Task: estimate the r2SCAN result for tetragonal intermetallic Ni<sub>4</sub>SnBi in I4/mmm.
Answer: net magnetization 0.00 μ_B/atom

Q: What does RPBE give for Au3Cu/Pt/Au(111), 200 °C?
A: The centre of gravity of the d band is -3.10 eV and the energy change of the most favourable swap with the second atomic layer is 0.01 eV.

Q: What does r2SCAN+rVV10 give for a cubic intermetallic PdTl<sub>2</sub>(331) slab in Fm-3m?
A: The surface formation energy is 0.77 J m-2.

Q: What does r2SCAN give for the calcium contact to the (110) face of germanium through a spacer of ZnS 3 planes thick?
A: The Φ<sub>Bn</sub> is 0.0509 eV.